{"formula": "Sr2Pb4TeSe5", "sg": "C2/m", "xc": "HSE06", "mass per unit volume [g cm⁻³]": 6.840, "mean nearest-neighbor separation [Å]": 3.119, "lattice constant a [Å]": 23.08, "b-axis length [Å]": 4.434, "unit-cell parameter c [Å]": 7.680, "cell angle beta (conventional cell) [deg]": 109.4}
{"formula": "V2MoMn intermetallic", "sg": "P4/mmm", "case": "Re_{Mn}, 1/8 substitution", "xc": "r2SCAN+rVV10", "ΔE_sub [eV]": -0.80}
{"formula": "Pt2PdGe4 (platinum palladium germanide)", "sg": "R-3m", "xc": "r2SCAN+SOC", "remark": "doubtful: it includes the strain energy of another functional's geometry", "formation energy [eV/atom]": -0.32}
{"formula": "K2Na2Ag2SbBi", "sg": "Pm", "xc": "LDA", "formation energy [eV/atom]": -0.31}
{"formula": "MgAu2AgAl2", "sg": "P-3m1", "xc": "r2SCAN", "calculated bandgap [eV]": 0.00}
{"formula": "In5Ga3Te2Se6", "sg": "Cm", "xc": "HSE06+D3", "cell volume per atom [Å³ per atom]": 29.9}
{"formula": "TlCdFBr2", "sg": "P2_1/m", "case": "two-dimensional structure, number of layers: 1", "xc": "LDA", "calculated bandgap [eV]": 3.35}
{"formula": "ordered Sc0.2In0.6Ga0.2N", "sg": "R3m", "case": "V_{N}× (next to 1 Ga and 3 In), 30 atoms/cell", "xc": "DD-r2SCANH", "calculated largest Eg near the Fermi energy [eV]": 1.318, "calculated ε(lowest unoccupied) − ε(highest occupied) [eV]": 0.000}